When In$_{8}$Cu$_{16}$PbB$_{7}$Se$_{31}$Br (space group P1, triclinic) is calculated with r²SCANh, the theoretical energy gap is 1.42 eV.